Relaxed structures from a DFT study of the reaction PH2C(CH3)3(g) → PHC(CH3)3* + H* (dissociative adsorption; PHC(CH3)3 goes to the Ge rest atom and H to the Ge adatom) at an adatom and the nearest rest atom (bare Ge and bare Ge) on clean Ge(111)-2×2 with adatoms

They can include metastable forms and reference structures, such as a clean host or a free molecule. Learned potentials proposed many of the starting structures, and made any amorphous part.

A slab (C4Ge99H23P), relaxed in r2SCAN+rVV10 with the first 36 atoms held:
127
Lattice="13.8573 0 0 6.9286 12.0007 0 0 0 32.5" pbc="T T F"
H 0 0 6
H 6.929 0 6
H 3.464 2 6
H 10.393 2 6
H 6.929 4 6
H 13.857 4 6
H 3.464 6 6
H 10.393 6 6
H 6.929 8.001 6
H 13.857 8.001 6
H 10.393 10.001 6
H 17.322 10.001 6
Ge 0 0 7.54
Ge 6.929 0 7.54
Ge 3.464 2 7.54
Ge 10.393 2 7.54
Ge 6.929 4 7.54
Ge 13.857 4 7.54
Ge 3.464 6 7.54
Ge 10.393 6 7.54
Ge 6.929 8.001 7.54
Ge 13.857 8.001 7.54
Ge 10.393 10.001 7.54
Ge 17.322 10.001 7.54
Ge 2.309 0 8.357
Ge 9.238 0 8.357
Ge 5.774 2 8.357
Ge 12.703 2 8.357
Ge 2.309 4 8.357
Ge 9.238 4 8.357
Ge 5.774 6 8.357
Ge 12.703 6 8.357
Ge 9.238 8.001 8.357
Ge 16.167 8.001 8.357
Ge 5.774 10.001 8.357
Ge 12.703 10.001 8.357
Ge 2.304 0.007 10.81
Ge 5.771 2.003 10.758
Ge 12.708 1.997 10.809
Ge 9.237 4.008 10.809
Ge 16.161 4 10.806
Ge 5.775 6.003 10.807
Ge 12.707 5.999 10.759
Ge 9.241 7.999 10.806
Ge 16.166 8 10.807
Ge 5.772 9.995 10.759
Ge 12.713 10 10.811
Ge 16.164 11.989 10.809
Ge 4.631 0.021 11.597
Ge 8.061 1.997 11.589
Ge 4.629 3.976 11.592
Ge 11.563 4.018 11.599
Ge 8.084 6.007 11.647
Ge 14.983 6 11.606
Ge 11.565 7.978 11.601
Ge 18.489 8.024 11.606
Ge 8.059 9.999 11.598
Ge 18.489 11.975 11.601
Ge 15.012 2.003 11.66
Ge 15.017 9.992 11.666
Ge 8.008 2.006 14.044
Ge 4.63 3.968 14.029
Ge 14.957 6 14.046
Ge 18.501 8.046 14.046
Ge 4.646 0.07 14.055
Ge 14.994 2.008 14.133
Ge 11.61 4.072 14.055
Ge 8.094 6.031 14.113
Ge 11.612 7.924 14.058
Ge 7.989 9.988 14.053
Ge 15.029 9.973 14.141
Ge 18.512 11.908 14.059
Ge 10.405 1.997 14.469
Ge 10.387 9.985 14.471
Ge 17.314 6.008 14.591
Ge 6.928 4.037 14.915
Ge 0.006 0.005 14.993
Ge 3.443 2.016 14.97
Ge 13.876 4.005 15.023
Ge 10.389 5.996 14.987
Ge 6.915 7.989 15.012
Ge 13.878 7.991 15.03
Ge 17.32 9.98 15.033
Ge 13.869 11.976 14.951
Ge 10.423 1.98 16.871
Ge 3.464 5.992 16.945
Ge 10.391 9.971 16.871
Ge 6.914 4.114 17.397
Ge 3.375 2.067 17.475
Ge 13.844 4.149 17.53
Ge 10.584 6.006 17.491
Ge 13.87 7.819 17.54
Ge 6.81 8.088 17.515
Ge 17.474 9.896 17.543
Ge 20.684 11.837 17.498
Ge 13.89 11.949 17.458
Ge 5.769 2.017 17.976
Ge 12.633 2.011 18.013
Ge 9.331 3.903 18.016
Ge 9.261 8.059 18.007
Ge 9.272 11.857 18.04
Ge 9.38 0.056 18.069
Ge 12.577 9.905 18.059
Ge 16.245 4.223 18.282
Ge 5.55 6.043 18.252
Ge 16.282 7.801 18.264
Ge 12.714 5.987 18.749
Ge 5.783 9.976 18.749
Ge 10.436 2.009 19.48
Ge 10.356 9.937 19.481
Ge 17.322 6.021 20.008
P 6.006 2.523 20.274
H 7.38 2.73 20.527
H 5.478 3.82 20.473
H 3.57 0.931 20.686
H 12.713 11.627 20.731
C 6.053 0.158 21.647
C 3.877 1.446 21.599
H 3.409 2.433 21.613
H 7.142 0.221 21.701
C 5.399 1.539 21.712
H 3.491 0.875 22.448
H 12.636 11.558 22.493
C 5.804 2.276 22.991
H 5.361 3.272 23.04
H 6.888 2.371 23.078
H 5.447 1.705 23.852

A slab (C4Ge99H23P), relaxed in r2SCAN+rVV10 with the first 36 atoms held:
127
Lattice="13.8573 0 0 6.9286 12.0007 0 0 0 32.5" pbc="T T F"
H 0 0 6
H 6.929 0 6
H 3.464 2 6
H 10.393 2 6
H 6.929 4 6
H 13.857 4 6
H 3.464 6 6
H 10.393 6 6
H 6.929 8.001 6
H 13.857 8.001 6
H 10.393 10.001 6
H 17.322 10.001 6
Ge 0 0 7.54
Ge 6.929 0 7.54
Ge 3.464 2 7.54
Ge 10.393 2 7.54
Ge 6.929 4 7.54
Ge 13.857 4 7.54
Ge 3.464 6 7.54
Ge 10.393 6 7.54
Ge 6.929 8.001 7.54
Ge 13.857 8.001 7.54
Ge 10.393 10.001 7.54
Ge 17.322 10.001 7.54
Ge 2.309 0 8.357
Ge 9.238 0 8.357
Ge 5.774 2 8.357
Ge 12.703 2 8.357
Ge 2.309 4 8.357
Ge 9.238 4 8.357
Ge 5.774 6 8.357
Ge 12.703 6 8.357
Ge 9.238 8.001 8.357
Ge 16.167 8.001 8.357
Ge 5.774 10.001 8.357
Ge 12.703 10.001 8.357
Ge 2.304 0.008 10.809
Ge 5.775 2.002 10.759
Ge 12.705 1.997 10.808
Ge 9.239 4.005 10.808
Ge 16.159 3.996 10.808
Ge 5.778 6.004 10.808
Ge 12.704 5.995 10.76
Ge 9.238 8 10.805
Ge 16.164 8.002 10.808
Ge 12.713 9.999 10.81
Ge 19.627 10 10.76
Ge 16.167 11.992 10.808
Ge 4.632 0.02 11.594
Ge 8.06 1.996 11.591
Ge 4.629 3.978 11.59
Ge 11.562 4.019 11.604
Ge 8.088 6.005 11.646
Ge 14.986 5.999 11.605
Ge 11.563 7.977 11.596
Ge 18.487 8.022 11.604
Ge 8.058 10.001 11.596
Ge 18.49 11.976 11.605
Ge 15.008 2.001 11.662
Ge 15.017 9.996 11.662
Ge 8.03 1.997 14.037
Ge 4.646 3.952 14.037
Ge 4.656 0.062 14.052
Ge 14.988 2.003 14.136
Ge 11.592 4.057 14.052
Ge 8.101 6.028 14.111
Ge 14.935 5.992 14.054
Ge 11.599 7.918 14.051
Ge 18.506 8.066 14.052
Ge 7.988 10.002 14.051
Ge 15.029 9.98 14.137
Ge 18.509 11.929 14.055
Ge 10.405 1.994 14.534
Ge 17.315 6.005 14.533
Ge 10.386 9.984 14.465
Ge 6.946 4.026 14.908
Ge 13.855 0.007 15.009
Ge 3.442 2.004 14.957
Ge 13.859 3.995 15.023
Ge 10.391 5.99 14.997
Ge 6.925 7.992 14.996
Ge 13.868 8 15.01
Ge 17.32 9.998 15.024
Ge 13.876 11.981 14.958
Ge 10.4 1.993 16.922
Ge 17.302 6.007 16.921
Ge 10.379 9.985 16.866
Ge 6.971 4.078 17.385
Ge 3.392 2.033 17.461
Ge 13.764 4.115 17.526
Ge 10.561 5.981 17.499
Ge 13.809 7.827 17.515
Ge 6.829 8.131 17.497
Ge 17.47 9.98 17.528
Ge 13.922 11.95 17.462
Ge 20.653 11.876 17.514
Ge 5.783 2.01 17.973
Ge 9.274 8.059 18.004
Ge 12.566 9.932 18.049
Ge 9.245 11.852 18.046
Ge 12.56 2.003 18.13
Ge 9.355 3.879 18.128
Ge 5.607 6.038 18.124
Ge 16.24 7.882 18.131
Ge 9.385 0.108 18.169
Ge 16.19 4.178 18.168
Ge 5.773 9.987 18.749
Ge 12.699 5.989 18.75
Ge 10.355 9.938 19.481
Ge 10.425 2.01 19.717
Ge 17.317 6.032 19.716
P 6.064 2.495 20.27
H 7.45 2.62 20.517
H 5.614 3.819 20.473
H 3.578 0.962 20.658
H 12.7 11.62 20.738
C 3.881 1.487 21.566
H 3.438 2.486 21.551
C 6.021 0.144 21.663
C 5.403 1.543 21.706
H 7.11 0.181 21.755
H 3.464 0.945 22.419
H 12.559 11.556 22.496
C 5.806 2.279 22.986
H 5.385 3.285 23.022
H 6.89 2.349 23.09
H 5.422 1.722 23.845
